ScCp2Cl* + AlH(CH3)2* → ScCp2* + AlH(CH3)2Cl* on the Al/Sc-terminated Al3Sc(111) surface
functional: r2SCAN+rVV10//rev-vdW-DF2
remark: the same calculation in rev-vdW-DF2 missed its lab check; the path may rise further; only an estimate, as no saddle converged; further bonds break past the saddle
activation energy Ea (reference: reactants adsorbed separately): 0.75 eV

gaseous InCl3(CO), name: carbonyltrichloroindium
functional: binary-encounter-Bethe (BEB) theory on Hartree-Fock orbitals with an ωB97M-V threshold
remark: not checked against measurements
maximum total ionisation cross section by electron impact: 15.1 Å²
electron impact energy at maximum σ_ion: 77 eV

non-crystalline In–Ga–Zn oxide with [In]:[Ga]:[Zn] = 1:3:2, O atom (bonded to 3 Ga; to 2 Ga and 1 Zn without the defect; 1.64 Å from the defect) at an O vacancy (charge +2; the missing O was bonded to 3 Ga; nearest metals Ga at 1.7 Å, Ga at 1.9 Å, Zn at 3.1 Å, Zn at 3.3 Å and Ga at 3.4 Å)
functional: DFT-r2SCAN
remark: not checked against measurements; a learned potential made the glass; includes a lasting rearrangement of the glass; without the cell's charged background, about 0.2 eV higher per unit of positive charge; with the core hole its sign may differ
ΔEB(O 1s, initial state) with respect to the pristine-film O average: 0.43 eV
O 1s BE shift (initial state only, same atom, defective minus pristine): 0.58 eV

AlN(0001) surface (3/4 ML NH2 + 1/4 ML NH3 atop Al) bearing N-MoF5* formed from N-H* and MoF6 with release of HF, H2 adsorbed, in-plane cell area 1.00 nm²
functional: r2SCAN+rVV10
remark: not checked against measurements; the polar slab has an unscreened field; the precursor's own reaction is doubtful; the reference surface relaxed to a lower form
molecular ΔE_ads (negative for binding): -0.09 eV

gaseous InF2Br, name: bromodifluoroindium
functional: ωB97X-D3(BJ)
net atomic charge of indium in the Hirshfeld scheme: 0.82 e
charge on each fluorine atom by Hirshfeld partitioning: -0.34 e
net atomic charge of bromine in the Hirshfeld scheme: -0.14 e

otherwise H-covered Ge(110), band of the antisymmetric deformation of CH3 bonded to Si (2 modes per cell) at the reacting site after the step SiH3CH3(g) → SiH2CH3* + H* (at two bonded surface atoms (bare Ge and bare Ge)), 1.4 nm² cell
functional: rev-vdW-DF2
remark: not checked against measurements; the product may have lower forms
surface-normal component of the infrared intensity per cell: 1.1 km/mol

adsorbed CH3NCH2 on ε-TaN(10-11) (N termination)
functional: RPBE//rev-vdW-DF2
remark: the same calculation in rev-vdW-DF2 missed its lab check
Ead (negative = bound): -2.18 eV
formation energy referenced to gas-phase CH4, NH3 and H2: 1.13 eV

a free-standing (100) film of 6 cation layers cut from polar orthorhombic (Pca21) ZrO2, polar axis c, with 2 H2O taken up on each face per 26 Å² cell
functional: r2SCAN+rVV10
remark: not checked against measurements; sensitive to the arrangement of H; the k-mesh can miss a band edge
EA (bulk band edge, mean of both faces): 1.91 eV

amorphous InGaZnO4 of low density (4.75 g/cm³), Zn atom (bonded to 4 O; to 5 O without the defect; 2.50 Å from the defect) at an O vacancy holding two H (charge 0; as two H on metals; the missing O was bonded to 2 In, 1 Ga and 1 Zn; nearest metals In at 2.0 Å, Ga at 2.3 Å, In at 2.5 Å, Zn at 2.5 Å and Zn at 3.4 Å)
functional: LAK on r2SCAN geometries
remark: such values missed their lab check; a learned potential made the glass
C_Q(⁶⁷Zn): -44.5 MHz

gaseous SiMe2(NMe2)2⁺, doublet, cation of: bis(dimethylamino)dimethylsilane
functional: ωB97X-D3(BJ)
net atomic charge of silicon in the Hirshfeld scheme: 0.48 e
Hirshfeld partial charge on each Me ligand: 0.00 e
Hirshfeld partial charge on each N(CH3)2 ligand: 0.26 e
Hirshfeld spin density on Si: 0.01
spin population (Hirshfeld) of each Me ligand: 0
Hirshfeld spin population of each N(CH₃)₂ group: 0.50

α-quartz SiO2 (space group P3221), C on O's site next to interstitial Cu, charge +1, spin 1, about C1 symmetry, nucleus: O with 2 Si at 1.64 to 1.68 Å and 1 Cu at 2.05 Å, 2.6 Å from the atom with the most spin
functional: r2SCAN on HSE06 geometries
remark: the ground state is unsure; in a test radical the isotropic part was over 25% off the all-electron value
isotropic hyperfine interaction with the oxygen-17 nucleus: -25.7 MHz
anisotropic part b of the ¹⁷O hyperfine interaction (A∥ = a_iso + 2b): -6.75 MHz

reactant complex of the gas-phase abstraction Cu(iPr-amd) + CH3 → Cu(CH3CH(CH3)NC(CH3)NC(CH3)CH3) + CH4, doublet; iPr-amd: N,N'-diisopropylacetamidinate
functional: PW6B95-D3(BJ)//ωB97X-D3(BJ)
remark: not checked against measurements
H_rel (298 K, separated reactants as zero): -113.2 kJ/mol

Hf3Si2 (space group P4/mbm), r2SCAN-relaxed structure
functional: LAK + Boltzmann transport with a constant mean free path
remark: the same calculation in r2SCAN missed its lab check; a component's sign depends on the scattering that is assumed
ordinary Hall effect (OHE) coefficient in a weak a-axis magnetic field at 295 K (negative for electrons): -0.160 ×10⁻¹⁰ m³/C
RH (ordinary, B → 0, B ∥ c, T = 295 K, negative if electron-like): 2.21 ×10⁻¹⁰ m³/C
directional mean of the ordinary Hall coefficient for ωcτ ≪ 1 at 295 K (RH < 0 for electrons): 0.631 ×10⁻¹⁰ m³/C

(2×2)-O_fcc/Ir(111) at θ_O = 0.25, C atom (in CO; bonded to O, and to O of the surface) of reacted dicobalt hexacarbonyl tert-butylacetylene (split into C10H10Co2O4 (on Ir), CO (on Ir and O) and CO2 (with O from the slab, with no bond to the surface)), at a coverage of 0.98/nm²
functional: r2SCAN ΔSCF on r2SCAN+rVV10 geometries
remark: not checked against measurements; other products may be lower
core-level C 1s binding-energy shift (relative to C bonded to O and Co in gaseous CCTBA, after adding the adsorbate-free surface's work function): 1.35 eV
initial-state part of the C 1s shift (relative to C bonded to O and Co in gaseous CCTBA, after adding the adsorbate-free surface's work function): 1.37 eV
final-state (screening) part of the C 1s shift (relative to C bonded to O and Co in gaseous CCTBA, after adding the adsorbate-free surface's work function): -0.02 eV

monoclinic (P21/c) Hf0.5Zr0.5O2 with Y on 6.25% of the cation sites and compensating vacancies on 1.56% of the O sites, stress-free, one quasi-random Hf15Zr15Y2O63 cell
functional: DFT-PBEsol
remark: not checked against measurements
one third of the trace of the optical dielectric tensor: 5.03

C6H6 adlayer on the Ru/Si-terminated RuSi(110) surface (CsCl structure), slab cell with a surface area of 0.97 nm²
functional: rev-vdW-DF2
remark: not checked against measurements; at best metastable in rev-vdW-DF2; a forced packing, past saturation
E_ads per adsorbate at 3.1 nm⁻² (average, negative = bound): 0.16 eV
E_ads per adsorbate at 4.1 nm⁻² (average, negative = bound): 1.07 eV

bare α-Al2O3(0001), reaction Al* + 3 Hacnac(g) → Al vacancy holding 3 H + Al(acnac)3(g) (acnac = 4-iminopent-2-en-2-olate) at a top Al atom (originally bonded to 3 O), 1.37 nm² cell
functional: rev-vdW-DF2//r2SCAN+rVV10
remark: r2SCAN+rVV10 missed its lab check on which materials etch
overall reaction energy, normalized per atom removed: -2.10 eV

gas-phase silylation MoO2(acac)2 + Si2H6 → MoO2(SiH3)(acac) + SiH3OC(CH3)(CHC(CH3)(O)), acac: acetylacetonate
functional: transition-state theory with Eckart tunneling on ωB97M-V//ωB97X-D3(BJ)
remark: not checked against measurements; part of the path wasn't followed, so the barrier may be higher
log10 of the high-pressure-limit rate constant (cm³ molecule⁻¹ s⁻¹) at 100 °C: -39.2
log10 of the high-pressure-limit rate constant (cm³ molecule⁻¹ s⁻¹) at 200 °C: -34.3
log10 of the high-pressure-limit rate constant (cm³ molecule⁻¹ s⁻¹) at 300 °C: -31.0
log10 of the high-pressure-limit rate constant (cm³ molecule⁻¹ s⁻¹) at 400 °C: -28.7

amorphous indium-zinc oxide (1:3 In:Zn), Zn atom (bonded to 5 O; 2.89 Å from the defect) at interstitial H (charge -1; as a hydroxyl; nearest metals Zn at 2.3 Å, Zn at 2.4 Å, Zn at 2.5 Å, Zn at 2.7 Å and Zn at 2.9 Å)
functional: HSE06 on r2SCAN geometries
remark: such values missed their lab check; a learned potential made the glass; it may ionize in a larger cell; metals trap two of the electrons, and in HSE06 such forms are almost never as stable as charge +1; includes a lasting rearrangement of the glass
C_Q(⁶⁷Zn): 24.6 MHz

Li at an W site in a-WN, averaged over sites
functional: PBEsol on r2SCAN geometries
remark: not checked against measurements; a learned potential made the glass; only 1 site gave a value; sites were chosen for an easy hop of the host's atom
vacancy binding energy, Eb, with a neighbouring W vacancy (positive if attractive): -0.74 eV

GaP, P vacancy, charge state +1
functional: DFT-HSE06
remark: a lower structure may have been missed; this charge state may not be the stable one
radial distance r from the vacancy site to each of the 2 nearest Ga atoms: 2.06 angstrom
Ga–vacancy separation for the 3rd to 4th closest Ga atoms: 2.69 angstrom

Ru (hcp) bicrystal with a (10-11) symmetric tilt boundary, rotation axis [1-210]
functional: DFT-PBEsol
remark: the same calculation in r2SCAN missed its lab check
grain-boundary energy, γGB: 0.620 J/m²

the reaction Ti(N(CH3)2)3(Cp)* → Ti(N(CH3)2)3* + (Cp)* on Si-terminated TiSi(210) (axes b < c < a)
functional: harmonic transition-state theory on r2SCAN+rVV10//rev-vdW-DF2
remark: the same calculation in rev-vdW-DF2 missed its lab check on barriers
lg(k_fwd/s⁻¹) at 200 °C: 4.5
lg(k_fwd/s⁻¹) at 300 °C: 5.9
lg(k_fwd/s⁻¹) at 400 °C: 6.9
log10(k_rev/s⁻¹) at 300 °C, per site at unit coverages: -6.6
log10 of the reactive sticking coefficient at 300 °C: -2.9

gas-phase dissociation GeH2(NCMe) → GeH(NCMe) + H, NCMe: acetonitrile
functional: r2SCAN-D4//ωB97X-D3(BJ)
remark: not checked against measurements
BDE(0 K): 2.79 eV

amorphous In-Ga-Zn oxide (In:Ga:Zn = 4:1:1), O atom (neighbours In at 2.05 Å (which has 5 O), In at 2.07 Å (5 O), In at 2.14 Å (4 O); 2.44 Å from the defect) at an O vacancy (charge 0; the missing O was bonded to 4 In; nearest metals In at 1.6 Å, In at 2.0 Å, In at 2.2 Å, In at 2.6 Å and Ga at 3.7 Å)
functional: LAK ΔSCF on r2SCAN geometries
remark: not checked against measurements; a learned potential made the glass; it may ionize in a larger cell
O 1s chemical shift in binding energy, referenced to the average of all O sites in the defect-free film: -0.41 eV

hydroxylated monoclinic HfO2(-111) surface (2.3 terminal OH/nm², 2.3 bridging OH/nm²), reacted B2H6 (rearranged), at a coverage of 0.76/nm²
functional: r2SCAN on r2SCAN+rVV10 geometries
remark: other products may be lower
vacuum level (VL) shift due to the adsorbate, referenced to the adsorbate-free surface: 0.19 eV

clean TiN(100) surface, reaction Mo(cht)(CO)3 → C10H7MoO3* + H* (by C-H scission, on the surface's metal atoms; Mo(cht)(CO)3 = tricarbonyl(cycloheptatriene)molybdenum) at a full inhibitor layer of butanethiol (bound by BuSH → C4H9S* + ½ H2; 5.6 per nm²), less one molecule per cell,, supercell area 1.78 nm², p_gas = 10 Pa
functional: transition-state theory on r2SCAN+rVV10
remark: not checked against measurements; from a constrained structure, not a true saddle; the final products' energy is unknown; the inhibitors move aside, over an unknown barrier; the reference layer relaxed to a lower form; with estimated vibrations
log10 of the net rate per site in s⁻¹ at 150 °C, ignoring competing reactions: -36.5
log10 of the net rate per site in s⁻¹ at 250 °C, ignoring competing reactions: -30.1
log10 of the net rate per site in s⁻¹ at 350 °C, ignoring competing reactions: -25.8

Cu_ad on the Al-terminated (110) surface of CuAl (C2/m), ideal bulk cut, most stable termination, unit cell with β = 125°
functional: RPBE
remark: the same calculation in r2SCAN missed its lab check on pure metals' adatoms; its lowest form is Cu on Al's site plus Al adatom; a lower path may exist; this ideal face wouldn't be stable in equilibrium
activation energy for migration across [1-10]: 0.60 eV
Ea of diffusion ⊥ [1-10], formation energy included, stoichiometric crystal at 300 °C: 0.84 eV
migration energy perpendicular to [1-10] referenced to the lowest metastable state on the path: 0.54 eV

SiH4(a) → SiH3(a) + H(a) on the Rh(111) surface with a preadsorbed chlorine density of 7.0 atoms/nm², slab cell with a surface area of 1.01 nm²
functional: harmonic transition-state theory on r2SCAN+rVV10//rev-vdW-DF2
remark: the same calculation in rev-vdW-DF2 missed its lab check on clean surfaces' barriers; an adsorbed state may be short-lived; it may split as it lands; the slab's lower magnetic state isn't used
lg(k_fwd/s⁻¹) at 200 °C: 12.6
lg(k_fwd/s⁻¹) at 300 °C: 12.6
lg(k_fwd/s⁻¹) at 400 °C: 12.7

rock salt AlN with Ga on 83.3% of the cation sites, stress-free, one quasi-random Ga40Al8N48 cell
functional: DFT-PBEsol
cell length a: 4.193 angstrom

non-crystalline In–Ga–Zn oxide with [In]:[Ga]:[Zn] = 1:2:1, Zn atom (bonded to 5 O; 3.66 Å from the defect) at an O vacancy holding one H (charge -1; as H on metal; the missing O was bonded to 2 In and 1 Ga; nearest metals Ga at 1.6 Å, In at 1.9 Å, In at 2.3 Å, In at 3.2 Å and Zn at 3.3 Å)
functional: HSE06 on r2SCAN geometries
remark: such values missed their lab check; a learned potential made the glass; metals trap two of the electrons, and in HSE06 such forms are almost never as stable as charge +1
C_Q(⁶⁷Zn): -27.2 MHz

Al(CH3)F2 on Al-terminated gamma-TiAl(110)
functional: detailed balance with unit sticking on optB88-vdW//rev-vdW-DF2
remark: the same calculation in rev-vdW-DF2 missed its lab check on binding energies
log10(k_des/s⁻¹) at 200 °C: -2.5
log10(k_des/s⁻¹) at 300 °C: 1.0
log10(k_des/s⁻¹) at 400 °C: 3.3